Computed values

r²SCAN+D3(BJ) run on RhClIBr (space group C2, no. 5) finished: calculated energy gap = 1.28 eV
DFT-PBEsol run on Na2HgCl2Br2 (space group C2, no. 5) finished: volume = 27.9 Å^3/atom
DFT-r2SCAN run on Pb2CdSeS2 (space group C2/c, no. 15) finished: E_form = -0.68 eV/atom
rVV10 run on Pt3Se4Te2 (space group P3m1, no. 156) finished: lowest zone-centre optic mode frequency (negative when imaginary) = 28.95 cm-1
r²SCAN+D3(BJ) run on C2H3AgClN (space group P21/m) finished: volume = 13.2 Å^3/atom
DFT-r2SCAN run on GeSi4 (space group Imma) finished: K_0 = 92 GPa
HISS run on BaSeO3 (space group P21/m, no. 11) finished: calculated E_g (direct) = 5.916 eV
DFT-HSE06 run on Fr2BaCl4 (space group I4/mmm, no. 139) finished: calculated energy gap = 5.59 eV
DD-RSH-CAM run on Ag2CdGeS2TeSe (space group P1, no. 1) finished: calculated energy gap = 1.27 eV
rev-vdW-DF2 run on Cs2Au2HfSe3S (space group P1, no. 1) finished: conduction-band effective mass = 0.25 mₑ
DFT-r2SCAN run on Zr2VGaN (space group Cmc21, no. 36) finished: density of electronic states g(E) within roughly 0.4 eV on either side of the Fermi level = 0.558 states/eV per atom, highest Gamma-point phonon wavenumber of the calculated cell = 572.7 cm-1, enthalpy of mixing ΔH_mix from the Cmcm end members Zr3GaN and V3GaN = 95.24 meV atom⁻¹
RPA@r²SCAN run on YHf2N3 (space group I4/mmm, no. 139) finished: E_form = -1.79 eV/atom
AM05 run on CsBrF6 (space group R-3m, no. 166), biaxially strained by +0.75% in the (11-20) plane finished: calculated energy gap = 4.09 eV
HISS run on Ni2Te (space group P63/mmc, no. 194) finished: calculated energy gap = 0.00 eV
DFT (LDA) run on Pd5SiAs (space group P4/mmm) finished: E_form = -0.44 eV/atom
MACE-MPA-0 (machine-learned potential) run on GaAl3P3Sb (space group Amm2, no. 38) finished: volume = 22.7 Å^3/atom